{"formula": "AlN(0001) under H coverage", "case": "neutral P atom on N's site, three in four outer atoms covered by H, A = 1.00 nm²", "xc": "r2SCAN+rVV10", "remark": "this method missed its lab check; includes a rearrangement of the surface", "segregation energy from the sixth atomic layer to the second atomic layer (negative if favourable) [eV]": -2.21}
{"formula": "clean GaN(0001)-(2×2) surface with Ga adatoms", "case": "neutral Sb atom on N's site, lateral cell area of 1.05 nm²", "xc": "r2SCAN+rVV10", "remark": "this method missed its lab check; a structure isn't fully relaxed; includes a rearrangement of the surface; its electronic state is in doubt", "segregation energy, 6th atomic layer → 2nd atomic layer (negative = favourable) [eV]": -3.44}